When PdF₄ (#43) (biaxially strained by +2.4% in the (001) plane, cell otherwise fixed) is calculated with PBEsol, the lowest zone-center optical phonon frequency (negative if imaginary) is 50.74 1/cm.
We ran BEEF-vdW on CaCsAs (#129) and found that its lowest zone-center optical phonon frequency (negative if imaginary) is 42.76 1/cm.
When AlInScN₃ (#156) (uniaxial [11̄00] strain of -1.5%) is calculated with PBEsol, the lowest zone-center optical phonon frequency (negative if imaginary) is 130.4 1/cm, the κl,avg (300 K) is 10.04 W m-1 K-1, the κph(300 K) perpendicular to the c axis is 10.82 W m-1 K-1, the κL,c(300 K) is 8.490 W m-1 K-1 and the κl,avg (300 K, no isotope scattering) is 10.05 W m-1 K-1.
When SnGaHf₄N₂ (#187) is calculated with PBEsol, the lowest zone-center optical phonon frequency (negative if imaginary) is 55.75 1/cm, the phonon-limited basal-plane resistivity at room temperature is 17.32 μΩ·cm, the c-axis electron-phonon resistivity at room temperature is 44.02 μΩ·cm, the EPC constant λ is 0.425 and the average distance an electron travels between collisions at room temperature is 6.774 nm.
We ran PBEsol on Ba2BiNbO6 (R-3) and found that its lowest zone-center optical phonon frequency (negative if imaginary) is 15.27 1/cm, its average ε∞ is 6.057, its isotropically averaged refractive index n(λ → ∞) is 2.461 and its linear birefringence (e-ray index minus o-ray index) is -0.024.
When TaRuNiCu (Pmmm) (-0.8% biaxial strain in the (001) plane) is calculated with r2SCAN, the lowest zone-center optical phonon frequency (negative if imaginary) is 142.1 1/cm.
We ran rVV10 on Ga₃AlSe₄F₄ (#156) and found that its lowest zone-center optical phonon frequency (negative if imaginary) is 56.84 1/cm.
We ran PET-OMAD-S (machine-learned potential) on Mo₃Ti₃C₄N₂ (#99) and found that its lowest zone-center optical phonon frequency (negative if imaginary) is 90.02 1/cm.